PBEsol run on Ca3Ag2Zn in P4/mmm, Sc substituting for Ca (next to 4 Ag and 4 Zn), 1 in 12 finished: density of states within about 0.4 eV of the Fermi energy = 0.673 states/eV per atom
HISS run on D022 VPt3, Sb dopant on a vanadium site (Sb_V), 1 in every 8 substituted finished: density of states within about 0.4 eV of the Fermi energy = 0.559 states/eV per atom, spin polarisation near the Fermi level = 25.53 %, total spin magnetic moment of the cell = 10.69 Bohr magnetons, maximum spin magnetic moment on a single atom = 2.021 Bohr magnetons
TASK run on PdAu12Ag3 in P4/mmm, neutral H in an interstitial position (H_i), 32-atom supercell finished: density of states within about 0.4 eV of the Fermi energy = 0.270 states/eV per atom
vdW-DF run on NiSnSb in Pmn2_1, Co dopant on a Ni site (Co_Ni), 1 in every 8 substituted finished: density of states within about 0.4 eV of the Fermi energy = 0.419 states/eV per atom
r2SCAN+SOC run on CaPtSn in P31m, As dopant on a Sn site (As_Sn), 1 in every 9 substituted finished: density of states within about 0.4 eV of the Fermi energy = 0.425 states/eV per atom
r²SCAN run on Ti6ZnSn in P4/mmm finished: density of states within about 0.4 eV of the Fermi energy = 1.163 states/eV per atom, enthalpy of mixing ΔH_mix from the Pm-3m end members Ti3Sn and Ti3Zn = 0.637 meV per atom
OFR2 run on YNbN2 in Pnma finished: density of states within about 0.4 eV of the Fermi energy = 0.273 states/eV per atom
HSEsol run on Hf2Ta3Mo3C8 in P1, neutral Mo vacancy (V_Mo) (site 1 of 3), 32-atom supercell (remark: doubtful: the cells may differ in a second way, such as a distortion that only some of them made, so their differences needn't come from the stated change) finished: density of states within about 0.4 eV of the Fermi energy = 0.232 states/eV per atom
r2SCAN+SOC run on Nb5Si3 in Fmmm finished: density of states within about 0.4 eV of the Fermi energy = 0.385 states/eV per atom
PBEsol run on ScMnAsO in P4/nmm, neutral Mn vacancy (V_Mn), 32-atom supercell finished: density of states within about 0.4 eV of the Fermi energy = 0.391 states/eV per atom, spin polarisation near the Fermi level = -14.44 %, maximum spin magnetic moment on a single atom = 2.011 Bohr magnetons
PBEsol run on Mg3Y3CuZnAl in P-6, Lu dopant on an Y site (Lu_Y), 1 in every 9 substituted finished: density of states within about 0.4 eV of the Fermi energy = 0.752 states/eV per atom
GAM run on Ca4MgAu in F-43m, Ag substituting for Mg, 1 in 4 finished: density of states within about 0.4 eV of the Fermi energy = 0.863 states/eV per atom
HSE06 run on Sr2Cu4AlGe3 in C222, Pd substituting for Cu (site 3 of 3), 1 in 12 finished: density of states within about 0.4 eV of the Fermi energy = 0.353 states/eV per atom
rVV10 run on 4Hc-TaSe2, Si dopant on a Se site (Si_Se) (site 2 of 4), dopant: Si, 3.12% finished: density of states within about 0.4 eV of the Fermi energy = 0.637 states/eV per atom
MS-PBEl run on Zr3AgZn2 in P4/mmm, Hf dopant on a Zr site (Hf_Zr) (13-fold site), 1 in every 12 substituted finished: density of states within about 0.4 eV of the Fermi energy = 0.841 states/eV per atom
r²SCAN run on Ta3MoC2 in P3m1, Si dopant on a C site (Si_C) (next to 3 Mo and 3 Ta), 1 in every 8 substituted finished: density of states within about 0.4 eV of the Fermi energy = 0.361 states/eV per atom
HSE12s run on Ba3TaSn2O9 in P4/mmm, neutral Ta self-interstitial (Ta_i), 30-atom supercell finished: density of states within about 0.4 eV of the Fermi energy = 0.058 states/eV per atom
GAM run on Ca2MgPd3Sb4 in P-4m2, neutral Sb vacancy (V_Sb) (site 1 of 3), 30-atom supercell finished: density of states within about 0.4 eV of the Fermi energy = 0.399 states/eV per atom
r2SCAN+SOC run on SrPdAuSi2 in I-4m2, In dopant on a Si site (In_Si), 1 in every 10 substituted finished: density of states within about 0.4 eV of the Fermi energy = 0.402 states/eV per atom
r2SCAN+rVV10 run on MnCo4In in F-43m, neutral Mn vacancy (V_Mn), 24-atom supercell finished: density of states within about 0.4 eV of the Fermi energy = 0.827 states/eV per atom, spin polarisation near the Fermi level = -58.35 %, total spin magnetic moment of the cell = 39.52 Bohr magnetons, maximum spin magnetic moment on a single atom = 3.832 Bohr magnetons
PBEsol run on TiNb2WC2 in Pm, N dopant on a C site (N_C) (next to 5 Nb and 1 Ti), 1 in every 8 substituted finished: density of states within about 0.4 eV of the Fermi energy = 0.481 states/eV per atom
r²SCAN run on MnNi5Sb in P4/mmm finished: density of states within about 0.4 eV of the Fermi energy = 0.614 states/eV per atom, spin polarisation near the Fermi level = -10.65 %, maximum spin magnetic moment on a single atom = 3.682 Bohr magnetons
v2-sregTM run on CaPd2Sn in P6_3/mmc, Pb dopant on a Sn site (Pb_Sn), 1 in every 8 substituted finished: density of states within about 0.4 eV of the Fermi energy = 0.508 states/eV per atom
revTPSS run on W3MoGe2Si6 in C2/m finished: density of states within about 0.4 eV of the Fermi energy = 0.144 states/eV per atom